Compound; Space group; Method; States at the Fermi level [per eV per atom]
Mg2CuAu; Fm-3m; DFT-r2SCAN; 0.27
LaAu2Al2; I4/mmm; DFT-r2SCAN; 0.46